{"compound": "ordered Mg₀.₅Zn₀.₂₅Hg₀.₂₅S₀.₂₅Se₀.₇₅", "space_group": "Pm", "method": "DFT-PBEsol", "calculated bandgap [eV]": 0.83}
{"compound": "ScIrGa", "space_group": "Pnma", "method": "r2SCAN+rVV10", "remark": "doubtful: it includes the strain energy of another functional's geometry", "formation energy per atom [eV atom⁻¹]": -0.96}